DFT results

Calculations on a Si dangling bond (backed by two Si and one Ge, a model of the Pb1 centre) near the interface of SiO2/Si0.75Ge0.25(001) interface with the Si0.75Ge0.25 strained to Si (1.0 Å into the Si0.75Ge0.25 from interface 1, total charge 0, reaction: Si• + NH3 → Si-NH2 + H) with RPBE + transition-state theory with a kT/h prefactor (remark: one path at one site in one model; the bonds that change differ from those named; the released atom ends up bonded, not free; not checked against measurements) yield a log10(k_f/s⁻¹) with zero-point energy correction at 125 °C of -5.0 and a log10(k_f/s⁻¹) with zero-point energy correction at 400 °C of 2.6.
With r2SCAN + transition-state theory with a kT/h prefactor, we obtain for an unsaturated bond on a Ga atom bonded to three N atoms, close to the interface of Al2O3 on Al0.25Ga0.75N(0001) (0.9 Å into the Al0.25Ga0.75N from interface 1, the Ga face, (0001), of Al0.25Ga0.75N against Al2O3, total charge 0, reaction: Ga-H + NH3 → Ga-NH2 + H2) (remark: one path at one site in one model; an end point may not be fully relaxed; not checked against measurements) a log10(k_f/s⁻¹) with zero-point energy correction at 125 °C of 5.7, a log10(k_f/s⁻¹) with zero-point energy correction at 400 °C of 8.8, a base-10 logarithm of the reverse rate constant (s⁻¹) including zero-point energy at 125 °C of 4.3 and a base-10 logarithm of the reverse rate constant (s⁻¹) including zero-point energy at 400 °C of 8.1.
With HSE06 + transition-state theory with a kT/h prefactor, we obtain for V_O near the m-HfO2(001)/a-SiO2 interface (0.6 Å into the amorphous SiO2 from interface 2, total charge +1, reaction: H in the O vacancy → the vacancy + H on a nearby anion) (remark: one path at one site in one model; not checked against measurements) a log10(k_f/s⁻¹) with zero-point energy correction at 125 °C of -20.1 and a log10(k_f/s⁻¹) with zero-point energy correction at 400 °C of -6.4.
Calculations on silicon dangling bond backed by one germanium, one oxygen and one silicon atom near the interface of HfO2/SiO2 on Si0.5Ge0.5(001) strained to the silicon lattice (0.4 Å into the Si0.5Ge0.5 from interface 4, the lower (001) face of Si0.5Ge0.5 against SiO2, total charge 0, reaction: Si-H + H2O → Si-OH + H2) with RPBE + transition-state theory with a kT/h prefactor (remark: one path at one site in one model; not checked against measurements) yield a log10(k_f/s⁻¹) with zero-point energy correction at 125 °C of -13.4 and a log10(k_f/s⁻¹) with zero-point energy correction at 400 °C of -2.4.
Calculations on a regular Si-O bond near the interface of amorphous Al2O3 on amorphous SiO2 (0.4 Å into the amorphous Al2O3 from interface 1, total charge 0, reaction: among the atoms of Si-O + a free H atom, a step that breaks Al-O, Al-O and Al-O and forms Al-O and O-H) with r2SCAN+rVV10 + transition-state theory with a kT/h prefactor (remark: one path at one site in one model; a more direct path may be much lower; not checked against measurements) yield a log10(k_f/s⁻¹) with zero-point energy correction at 125 °C of -8.7, a log10(k_f/s⁻¹) with zero-point energy correction at 400 °C of 0.3, a base-10 logarithm of the reverse rate constant (s⁻¹) including zero-point energy at 125 °C of 10.1 and a base-10 logarithm of the reverse rate constant (s⁻¹) including zero-point energy at 400 °C of 11.5.
Calculations on an O vacancy near the interface of Al2O3 on cation-terminated In0.5Ga0.5As(001) (2.0 Å into the amorphous Al2O3 from interface 1, the upper cation-terminated (001) face of In0.5Ga0.5As against Al2O3, total charge 0, reaction: the O vacancy + H2 → 2 H on its cations) with HISS + transition-state theory with a kT/h prefactor (remark: one path at one site in one model; not checked against measurements) yield a log10(k_f/s⁻¹) with zero-point energy correction at 125 °C of 3.7, a log10(k_f/s⁻¹) with zero-point energy correction at 400 °C of 7.7, a base-10 logarithm of the reverse rate constant (s⁻¹) including zero-point energy at 125 °C of -12.9 and a base-10 logarithm of the reverse rate constant (s⁻¹) including zero-point energy at 400 °C of -2.1.
Calculations on an oxygen vacancy close to the Si(001)–SiO2 interface in structural model 2 (1.4 Å into the Si from interface 1, total charge 0, reaction: Si-Si + HCl → Si-Cl + H-Si) with HSE06 + transition-state theory with a kT/h prefactor (remark: one path at one site in one model; may include a change elsewhere in the stack; not checked against measurements) yield a log10(k_f/s⁻¹) with zero-point energy correction at 125 °C of -5.3, a log10(k_f/s⁻¹) with zero-point energy correction at 400 °C of 2.3, a base-10 logarithm of the reverse rate constant (s⁻¹) including zero-point energy at 125 °C of -4.2 and a base-10 logarithm of the reverse rate constant (s⁻¹) including zero-point energy at 400 °C of 3.0.
With r2SCAN+rVV10 + transition-state theory with a kT/h prefactor, we obtain for an O vacancy near the interface of amorphous HfO2 on amorphous In3GaZn2O8 (2.0 Å into the amorphous In3GaZn2O8 from interface 2, total charge 0, reaction: the O vacancy + H2 → 2 H on its cations) (remark: one path at one site in one model; only one step of a longer route, starting from an intermediate; not checked against measurements) a log10(k_f/s⁻¹) with zero-point energy correction at 125 °C of 6.1, a log10(k_f/s⁻¹) with zero-point energy correction at 400 °C of 9.1, a base-10 logarithm of the reverse rate constant (s⁻¹) including zero-point energy at 125 °C of 4.1 and a base-10 logarithm of the reverse rate constant (s⁻¹) including zero-point energy at 400 °C of 7.9.
Calculations on a regular O atom near the interface of amorphous SiO2 on rutile SnO2(101) (0.3 Å into the rutile SnO2 from interface 1, total charge +1, reaction: O-H → H on another O, sought towards the channel's middle) with HSE06 + transition-state theory with a kT/h prefactor (remark: one path at one site in one model; the reactants have a lower arrangement; not checked against measurements) yield a log10(k_f/s⁻¹) with zero-point energy correction at 125 °C of 10.1 and a log10(k_f/s⁻¹) with zero-point energy correction at 400 °C of 11.5.
Calculations on host-network oxygen near the interface of a-InGaZnO4 covered by a-HfO2 (5.6 Å into the amorphous HfO2 from interface 2, total charge +1, reaction: O-H → H on another O, sought towards the channel's middle) with HSE06 + transition-state theory with a kT/h prefactor (remark: one path at one site in one model; not checked against measurements) yield a log10(k_f/s⁻¹) with zero-point energy correction at 125 °C of 0.0, a log10(k_f/s⁻¹) with zero-point energy correction at 400 °C of 5.5, a base-10 logarithm of the reverse rate constant (s⁻¹) including zero-point energy at 125 °C of -5.4 and a base-10 logarithm of the reverse rate constant (s⁻¹) including zero-point energy at 400 °C of 2.3.
Calculations on a threefold-coordinated Si atom with one dangling bond and three Si neighbours, near the interface between HfSiO4 and Si(001) (0.5 Å into the Si from interface 2, the lower (001) face of Si against HfSiO4, total charge -1, reaction: Si-H + H in a bond of the channel → bare Si + H2) with r2SCAN + transition-state theory with a kT/h prefactor (remark: one path at one site in one model; the bonds that change differ from those named; the same calculation in HSE06 missed its lab check) yield a log10(k_f/s⁻¹) with zero-point energy correction at 125 °C of -0.6, a log10(k_f/s⁻¹) with zero-point energy correction at 400 °C of 5.1, a base-10 logarithm of the reverse rate constant (s⁻¹) including zero-point energy at 125 °C of 2.3 and a base-10 logarithm of the reverse rate constant (s⁻¹) including zero-point energy at 400 °C of 6.8.
Calculations on an unbroken Si-O bond near the HfO2/SiO2/Si0.75Ge0.25(001) interface (Si0.75Ge0.25 strained to Si) (0.5 Å into the amorphous SiO2 from interface 1, the upper (001) face of Si0.75Ge0.25 against SiO2, total charge 0, reaction: Si-O + HCl → Si-Cl + H-O) with r2SCAN + transition-state theory with a kT/h prefactor (remark: one path at one site in one model; not checked against measurements) yield a log10(k_f/s⁻¹) with zero-point energy correction at 125 °C of 3.3, a log10(k_f/s⁻¹) with zero-point energy correction at 400 °C of 7.5, a base-10 logarithm of the reverse rate constant (s⁻¹) including zero-point energy at 125 °C of 5.2 and a base-10 logarithm of the reverse rate constant (s⁻¹) including zero-point energy at 400 °C of 8.6.